Crystal; Space group; Theory; Result
Co₂Zn₂N; P4/mmm; r2SCAN meta-GGA; E_f 0.16 eV atom⁻¹
CaTa₂F₁₂; P2₁; r2SCAN+rVV10; calculated bandgap 7.21 eV